Computed values

Crystal	Space group	System	Functional	Remark	Result
SnBe2SiN4	I-42m	-	DFT-LDA	-	energy relative to the I-4 order -19.04 meV/atom
PHF2	P2_12_12_1	under biaxial strain of -0.75% in the (001) plane	PET-OMat-S+D3(BJ) (machine-learned potential)	-	energy relative to the unstrained cell 0.132 meV/atom; mean in-plane stress, positive in tension -0.227 GPa
Ga4AlP5	Cm	-	SevenNet-0 (machine-learned potential)	-	energy of formation -0.47 eV/atom
Hf3Se5Te	P3m1	-	PBE+D3(BJ)	-	volume 24.9 Å³/atom
GaMg14Ba	Amm2	under biaxial strain of +0.5% in the (010) plane	PET-OMat-S (machine-learned potential)	-	volume 24.9 Å³/atom
PtNbSe2Te2	P3m1	-	rev-vdW-DF2	-	volume 24.6 Å³/atom
cubic PbCsF3	-	under biaxial strain of +1.5% in the (001) plane	PBE+D3	doubtful	lowest optical phonon at the zone centre (negative if imaginary) 20.56 cm⁻¹
Mg2SiO4	Fd-3m	+3.6% shear strain between [001] and [110]	GGA-PBEsol	-	mean electron mass 0.38 m_e
LiNbS3	R-3	-	WC	-	calculated band gap 0.86 eV
TaBaO3	Pm-3m	-	GGA-PBEsol	-	energy of formation -2.99 eV/atom
GaInAs2	P3m1	-	r²SCAN	-	shear modulus (Hill average) 34.89 GPa; Young's modulus (Hill average) 88.28 GPa; elastic constant C11 111.1 GPa; elastic constant C12 41.44 GPa; elastic constant C13 30.17 GPa; elastic constant C33 139.2 GPa
LiNaClI	R3m	-	GGA-PBE	-	calculated smallest direct gap 3.315 eV